DFT results

| Formula | System | Method | Remark | Result |
|---|---|---|---|---|
| Ni(PF₃)₄* → Ni(PF₃)₃* + PF₃* on Ni/Si-terminated NiSi(111) | - | RPBE//rev-vdW-DF2 | - | transition-state level on the energy profile, with the gas-phase reactant as zero 1.81 eV |
| freestanding Hf₀.₅Zr₀.₅O₂ membrane with (112) faces and 8 cation layers, derived from the tetragonal P42/nmc polymorph | indexed using lattice parameters 3.6, 3.6 and 5.2 Å, Hf planes alternating with Zr planes, 3 O-to-NH exchange(s) per 37 Å² on each of the two surfaces | r2SCAN+rVV10 | not checked against measurements | CN_eff (cation layer 1 from the surface, two-face average) 5.4; CN_eff (cation layer 2 from the surface, two-face average) 6.3; CN_eff (cation layer 3 from the surface, two-face average) 6.8; CN_eff (cation layer 4 from the surface, two-face average) 6.6 |
| Pt6/Al(111) | lowest-energy non-flat-lying structure | r2SCAN+rVV10 | - | minimum intra-cluster Pt-Pt bond length 2.64 angstrom; closest contact with a surface Al atom 2.34 angstrom; ms of the cluster (Hirshfeld, net) 0.0 μ_B; binding energy of the cluster to the surface, relative to the free cluster in the same frozen geometry (positive if bound) 20.93 eV |
| gas-phase reaction Sn(NMe2)3(OiPr) → Sn(NMe2)3 + OiPr | - | ωB97M(2)//PBE0-D3(BJ) | not checked against measurements | ΔH_diss(298 K) of the bond 323.7 kJ/mol |